First-principles data

[LDA] ScInAl2N4 [P3m1]: m_e* = 0.29 m₀
[r2SCAN] Bi₃SbO₂S₄ [#8], pressurized to 3 GPa: m_e* = 0.28 m₀
[r2SCAN] Ca₃Al₃Sn₂SbO₁₄ [#150]: m_e* = 0.43 m₀
[r2SCAN] LiReO₄ (lithium perrhenate) [#110] (remark: doubtful: two programs disagree under PBEsol): m_e* = 5.37 m₀
[PBEsol] ordered Cd₀.₇₅Mg₀.₂₅S₀.₇₅Te₀.₂₅ [#156], pressurized to 4 GPa (remark: doubtful: the gap is so narrow that the bands may be inverted): m_e* = 0.11 m₀
[r2SCAN] AsAl₄B₃N₈ [#156]: m_e* = 0.74 m₀
[SCAN+rVV10] CBr₄ (carbon tetrabromide) [#121], pressurized to 2 GPa: m_e* = 0.94 m₀
[rev-vdW-DF2] β-vanadium pentoxide, (001)-plane biaxial strain: +2% (remark: doubtful): m_e* = 1.14 m₀
[r2SCAN] Ruddlesden-Popper Ba2ZrO4 [I4/mmm] (remark: doubtful): m_e* = 0.56 m₀
[PBEsol] Sn2Ta2O7 [C2/m]: m_e* = 1.29 m₀
[r2SCAN+rVV10] Cs2CoSeSF [Cm] (remark: doubtful): m_e* = 0.89 m₀
[PBEsol] BaZrO₃ (barium zirconate) [#11]: m_e* = 0.56 m₀
[r2SCAN+D3(BJ)-ATM] CB₄Cl₆O [#160], pressurized to 1 GPa (remark: doubtful): m_e* = 1.95 m₀
[r2SCAN] Sr₃TiSiO₇ [#107]: m_e* = 0.62 m₀
[PBEsol] Y₂InGaAl₃N₇ [#8]: m_e* = 0.26 m₀
[non-SCC DFTB+LJ (tight binding)] C₈H₁₀N₂ [#14], pressurized to 8 GPa (remark: doubtful): m_e* = 5.13 m₀
[PBEsol] ordered In₀.₈Ga₀.₂P [#82]: m_e* = 0.06 m₀
[HSE06] LiTiIrSn [#216] (remark: doubtful): m_e* = 1.45 m₀
[r2SCAN+D3(BJ)] Ca2Al2S5 [P-3m1]: m_e* = 0.32 m₀
[HSE06] LiAgC₂ [#187], (0001)-plane biaxial strain: +3%: m_e* = 0.37 m₀
[HSE06+D3] C₁₀H₁₀O₄S₂ [#2]: m_e* = 1.60 m₀
[PBEsol] Rb2SiSb2 [Ibam]: m_e* = 0.78 m₀
[TASK] K2NiF4-type calcium orthogermanate, +1.5% equibiaxial strain in (001), other strain components zero: m_e* = 0.49 m₀
[PBEsol] AgAlGeO₄ [#82], I4̄ ordering, 33% unlike pairs: m_e* = 0.61 m₀